A neutral In-on-Ti antisite (next to 4 In and 4 Ti) in Ti3In (Fm-3m) (32-atom cell) was studied in BEEF-vdW (remark: doubtful), where its total magnetization of the cell equals 17.59 Bohr magnetons.

Within r2SCAN+rVV10, the Cr_Nb defect in NbAs2 (C2/m) (dopant: Cr, 16.7%) (remark: doubtful) is found to have a total magnetization of the cell of 1.006 Bohr magnetons.

Within PET-OMat-S (machine-learned potential), the Zn_Cu defect in CuNiCo4 (P-6) (on 1 of 6 sublattice sites) is found to have an energy of substitution of -0.3 eV.

The (110) surface of Rh2TaHf3 (P4/mmm) (4.6-Å-thick slab) was studied in hybrid DFT (HSE06), where its density of electronic states g(E) within roughly 0.2 eV on either side of the Fermi level equals 0.654 states/eV per atom.

Within hybrid DFT (HSE06), a neutral F interstitial in H2PbAlO2F3 (P-1) (36-atom cell) is found to have a maximum host-atom displacement of 0.540 Å.

Within PET-OMat-S (machine-learned potential), NiYGeSi (Cmcm) is found to have a bulk modulus B_0 of 108 GPa.

The (001) surface of RuGeSi (P4/nmm) (5.4-Å-thick slab) was studied in DFT (r2SCAN), where its mean distance to the closest neighbouring atom equals 2.521 Å, its extent of the slab's atomic coordinates along the surface normal equals 3.888 Å and its minimum interatomic distance equals 2.366 Å.

Within MACE-MPA-0 (machine-learned potential), Al6Ga4P2Sb3As5 (C2) is found to have a formation enthalpy of -0.3 eV atom⁻¹.

Br substituting for Cl (site 1 of 2) in Na2CaGeCl6 (R3) (1 in 24) was studied in DD-r2SCANH, where its theoretical largest spacing between adjacent energy levels near the Fermi level equals 6.404 eV and its theoretical E_LUMO − E_HOMO equals 6.404 eV.

The (110) surface of CoCrO4 (Cmcm) (13.4 Å film) was studied in PET-OMat-S (machine-learned potential), where its surface energy γ equals 1.6 J m⁻².

WTiN (I4_1md) was studied in DFT (r2SCAN), where its formation enthalpy equals -0.8 eV atom⁻¹.

The C_Cr^0 defect (site 2 of 2) in CrMoC2 (P-3m1) (32-atom supercell) was studied in HISS, where its density of electronic states g(E) within roughly 0.4 eV on either side of the Fermi level equals 0.299 states/eV per atom.

La4AsN3 (Pm-3m) was studied in LAK (remark: doubtful: it includes the strain energy of another functional's geometry), where its formation enthalpy equals -1.2 eV atom⁻¹.

Within PET-OMat-S (machine-learned potential), the In_Ni^0 defect (next to 8 In and 3 Ni) in In9AgNi5 (P31m) (pure-element reservoirs, 30-atom supercell) is found to have an E_f of 1.6 eV.

Within DFT (r2SCAN), the (110) surface of Al2La3Mg (P4/mmm) (7.9-Å-thick slab) is found to have an electron work function of 3.1 eV.

A neutral Al vacancy in Fe2Pt3Al (Cmmm) (36-atom cell) was studied in DFT (PBEsol), where its density of electronic states g(E) within roughly 0.4 eV on either side of the Fermi level equals 0.699 states/eV per atom, its DOS spin polarization near E_F equals -51.26 %, its total magnetization of the cell equals 40.01 Bohr magnetons and its maximum local spin moment equals 3.033 Bohr magnetons.